First-principles data

Q: What does optB86b-vdW give for Ba6Zn2Ga (No. 69)?
A: The magnetization M is 0.00 μB/atom.

Task: estimate the r2SCAN+rVV10 result for SiP (silicon phosphide) (No. 190).
Answer: magnetization M 0.00 μB/atom